r2SCAN+rVV10 run on AlCuS5Zn3 (P1, #1) finished: rigidity modulus = 35 GPa, Young's modulus = 93 GPa
r2SCAN run on Ge4Y3(010) slab (Cmcm, #63) finished: work function φ = 3.19 eV